{"formula": "Si₀.₅Ge₀.₅(100) (2×1), H-capped on every dimer atom, with 3.3 nm⁻² of the H exchanged for Cl", "case": "recoil ejection of Cl from the surface, primary knock-on atom Cl in the topmost position, 1 Cl–Si bond to the slab, directed along the normal toward vacuum, 1.22 nm² cell, 0 K", "xc": "DFT (r2SCAN)", "length of its Cl-Si bond to the surface (before the kick) [Å]": 2.07, "Bader charge of the kicked Cl (before the kick) [e]": -0.75}